Computed values

Task: estimate the r²SCAN result for PuCoGa (space group P-62m).
Answer: minimum cobalt–gallium bond distance d_min 2.54 angstrom and minimum plutonium–cobalt bond distance d_min 2.82 angstrom

Q: What does r²SCAN give for Ti4GaSn (space group C2/m)?
A: The interband imaginary permittivity ε″ at 0.5 eV is 36, the interband imaginary permittivity ε″ at 0.75 eV is 30, the interband imaginary permittivity ε″ at 1 eV is 32, the interband imaginary permittivity ε″ at 1.25 eV is 31, the interband imaginary permittivity ε″ at 1.5 eV is 28 and the interband imaginary permittivity ε″ at 2 eV is 23.